Computed values

- rutile tin(IV) oxide (space group P42/mnm, tetragonal), O-site F, charge state +1: r2SCAN distance between F and its nearest Sn neighbour 2.18 Å, spring constant for stretching between fluorine and the closest tin atom 2.1 eV/Å², 2nd to 3rd shortest F–Sn interatomic distance 2.21 Å, bond-stretching force constant between fluorine and each of its 2nd to 3rd closest tin atoms 1.7 eV/Å², distance between F and its nearest O neighbour 2.59 Å, spring constant for stretching between fluorine and the closest oxygen atom 3.5 eV/Å²